Calculated properties

4-atom Sn cluster on TiN(111) terminated by a complete NH layer at the positions of the next N layer, minimum-energy configuration found, non-reacted with the surface; RPBE (remark: the same calculation in r2SCAN+rVV10 missed its lab check; a lower flat form between the capping groups may have been missed; an idealized termination); average adatom–adatom binding energy per atom of the cluster, isolated-adatom reference (positive = attractive): 0.43 eV; dissociation energy for loss of one atom as an isolated adatom: 1.41 eV; E_b = (E_slab + n E_atom − E_cluster/slab)/n: 2.14 eV; binding energy relative to separate adsorbed clusters of 2 and 2 atoms (positive if bound): 2.75 eV
4-atom Au nanocluster on the CH3-capped Si(111) surface, one CH3 per top Si atom, minimum-energy configuration found, non-reacted with the surface; r²SCAN+rVV10 (remark: this method missed its lab check; may include a change of the surface itself); average adatom–adatom binding energy per atom of the cluster, isolated-adatom reference (positive = attractive): 1.57 eV; dissociation energy for loss of one atom as an isolated adatom: 2.56 eV; per-atom energy with the bulk metal as zero: 1.82 eV; E_b = (E_slab + n E_atom − E_cluster/slab)/n: 2.00 eV; binding energy relative to separate adsorbed clusters of 2 and 2 atoms (positive if bound): 1.37 eV
5-atom W nucleus on low-cristobalite SiO2(101) covered with 4.9 NH2 per nm², minimum-energy configuration found, non-reacted with the surface; rev-vdW-DF2 (remark: the same calculation in r2SCAN+rVV10 missed its lab check; may include a change of the surface itself; rests on an intact structure that is metastable against reacting with the surface; a cluster reacted with the surface in this method; the surface is metastable, as it has a lower form); average adatom–adatom binding energy per atom of the cluster, isolated-adatom reference (positive = attractive): 3.97 eV; dissociation energy for loss of one atom as an isolated adatom: 5.41 eV; per-atom energy with the bulk metal as zero: 3.53 eV; E_b = (E_slab + n E_atom − E_cluster/slab)/n: 5.20 eV; binding energy relative to separate adsorbed clusters of 3 and 2 atoms (positive if bound): 5.83 eV